Computed values

Q: What does DFT (PBEsol) give for SnSi2O6 (space group C2, No. 5) (-1.2% (100) biaxial strain)?
A: The longest O–neighbour distance in the first coordination sphere is 1.639 Å and the (100) out-of-plane strain is 0.931 %.

Task: estimate the DFT-LDA result for hafnium germanate (HfGeO4) (space group Cmmm, No. 65) (+2% (001) biaxial strain).
Answer: longest O–neighbour distance in the first coordination sphere 2.116 Å and (001) out-of-plane strain -1.192 %

Q: What does DFT (r2SCAN) give for ordered Hf0.5Ti0.5O2 (space group Pmmm, No. 47) (uniaxially strained by -1.5% along [010])?
A: The longest O–neighbour distance in the first coordination sphere is 2.056 Å and the average transverse strain is 0.213 %.

Q: What does DFT (PBEsol) give for ordered Ba0.5Sr0.5Hf0.5Zr0.5O3 (space group Pmmm, No. 47) (uniaxially strained by +1% along [001])?
A: The longest O–neighbour distance in the first coordination sphere is 2.085 Å and the average transverse strain is -0.263 %.

Task: estimate the DFT (PBE) result for brookite TiO2 (space group Pbca) (+1.5% uniaxial strain along [010]).
Answer: longest O–neighbour distance in the first coordination sphere 2.102 Å and average transverse strain -0.528 %

Task: estimate the DFT (PBEsol) result for HfPbO2S (space group Pmm2, No. 25).
Answer: longest O–neighbour distance in the first coordination sphere 2.044 Å

Task: estimate the DFT (PBE) result for AlGaO3 (space group Cm, No. 8) (+1% (001) biaxial strain).
Answer: longest O–neighbour distance in the first coordination sphere 2.126 Å and (001) out-of-plane strain -0.520 %

Q: What does DFT (PBEsol) give for V4AgLuO12 (space group P-1, No. 2)?
A: The longest O–neighbour distance in the first coordination sphere is 2.022 Å.

Q: What does DFT (PBEsol) give for o-hafnium oxide (space group Pca2_1, No. 29) (+1.6% (010) biaxial strain)?
A: The longest O–neighbour distance in the first coordination sphere is 2.270 Å and the (010) out-of-plane strain is -1.118 %.

Q: What does DFT (PBEsol) give for ordered Mg0.5Zn0.5O (space group Pmc2_1, No. 26) (uniaxially strained by -1% along [100])?
A: The longest O–neighbour distance in the first coordination sphere is 1.982 Å and the average transverse strain is 0.367 %.

Q: What does DFT (PBEsol) give for cuprous chromite (CuCrO2) (space group C2/m, No. 12) (uniaxially strained by +1.6% along [001])?
A: The longest O–neighbour distance in the first coordination sphere is 1.975 Å and the average transverse strain is -0.710 %.

Task: estimate the DFT (PBEsol) result for ordered Sn0.5Ge0.5O2 (space group Cmmm, No. 65) (-0.5% (001) biaxial strain).
Answer: longest O–neighbour distance in the first coordination sphere 2.069 Å and (001) out-of-plane strain 0.354 %

Q: What does DFT-LDA give for ordered VTa0.5Nb0.5O4 (space group C2/m, No. 12) (-1.5% (100) biaxial strain)?
A: The longest O–neighbour distance in the first coordination sphere is 2.000 Å and the (100) out-of-plane strain is 1.906 %.

Q: What does DFT (PBEsol) give for Ti3SrBa2O9 (space group Amm2, No. 38)?
A: The longest O–neighbour distance in the first coordination sphere is 2.114 Å.

Q: What does DFT (PBE) give for thortveitite-type magnesium pyroarsenate (+1.5% (010) biaxial strain)?
A: The longest O–neighbour distance in the first coordination sphere is 1.742 Å and the (010) out-of-plane strain is -1.404 %.

Task: estimate the DFT (PBEsol) result for Hf3WO8 (space group Pmmm).
Answer: longest O–neighbour distance in the first coordination sphere 2.595 Å

Task: estimate the DFT (r2SCAN) result for Ti2NbHfO8 (space group Pmmm, No. 47) (-3.6% (001) biaxial strain).
Answer: longest O–neighbour distance in the first coordination sphere 2.057 Å and (001) out-of-plane strain 1.612 %

Task: estimate the DFT (PBEsol) result for silica (SiO2) (space group Fddd, No. 70).
Answer: longest O–neighbour distance in the first coordination sphere 1.627 Å

Q: What does rVV10 give for stannous sulfate (SnSO4) (space group Pnma, No. 62) (under 3 GPa)?
A: The longest O–neighbour distance in the first coordination sphere is 1.513 Å and the change in cell volume is -6.546 %.

Task: estimate the DFT (PBE) result for orthorhombic bismuth metasilicate (space group Cmc2_1, No. 36).
Answer: longest O–neighbour distance in the first coordination sphere 2.317 Å

Q: What does DFT (PBE) give for ordered Sr0.5Ca0.5TiO3 (space group Cmcm, No. 63) (-1% (001) biaxial strain)?
A: The longest O–neighbour distance in the first coordination sphere is 1.991 Å and the (001) out-of-plane strain is 0.782 %.

Task: estimate the DFT (PBEsol) result for PbMgO2 (space group Amm2, No. 38) (-0.5% (010) biaxial strain).
Answer: longest O–neighbour distance in the first coordination sphere 2.188 Å and (010) out-of-plane strain 0.102 %

Q: What does DFT (PBE) give for Co5NaO3F5 (space group Cm, No. 8) (uniaxially strained by -1.5% along [010]) (remark: not the ground state)?
A: The longest O–neighbour distance in the first coordination sphere is 2.041 Å and the average transverse strain is 0.458 %.

Q: What does DFT (PBE) give for neodymium oxychloride (NdOCl) (space group Cmme, No. 67) (uniaxially strained by -2% along [100])?
A: The longest O–neighbour distance in the first coordination sphere is 2.330 Å and the average transverse strain is 0.780 %.

Task: estimate the DFT (PBE) result for tantalum pentoxide (Ta2O5) (space group Cmmm, No. 65) (uniaxially strained by -1% along [010]).
Answer: longest O–neighbour distance in the first coordination sphere 2.204 Å and average transverse strain 0.282 %

Task: estimate the DFT (PBEsol) result for ZrTiO4 (space group C2/m) (+0.8% uniaxial strain along [010]).
Answer: longest O–neighbour distance in the first coordination sphere 2.203 Å and average transverse strain -0.207 %

Q: What does DFT (PBEsol) give for CuAgO (space group Cmcm, No. 63) (-3% (100) biaxial strain)?
A: The longest O–neighbour distance in the first coordination sphere is 1.815 Å and the (100) out-of-plane strain is 3.388 %.

Q: What does DFT (PBEsol) give for zinc indate (ZnIn2O4) (space group Pnma, No. 62) (uniaxially strained by -2.4% along [100])?
A: The longest O–neighbour distance in the first coordination sphere is 2.257 Å and the average transverse strain is 1.092 %.

Q: What does DFT (PBEsol) give for Co2PdPbO4 (space group P2/m, No. 10) (uniaxially strained by +0.75% along [010])?
A: The longest O–neighbour distance in the first coordination sphere is 2.174 Å and the average transverse strain is -0.190 %.

Task: estimate the DFT (PBEsol) result for titanium orthosilicate (TiSiO4) (space group P2, No. 3) (uniaxially strained by -0.8% along [010]).
Answer: longest O–neighbour distance in the first coordination sphere 1.813 Å and average transverse strain 0.025 %

Task: estimate the DFT (r2SCAN) result for Pb2MoO5 (space group C2/m) (-1% uniaxial strain along [010]).
Answer: longest O–neighbour distance in the first coordination sphere 2.312 Å and average transverse strain 0.286 %

Task: estimate the DFT (r2SCAN) result for BiLiTeO6 (space group Imma, No. 74).
Answer: longest O–neighbour distance in the first coordination sphere 2.092 Å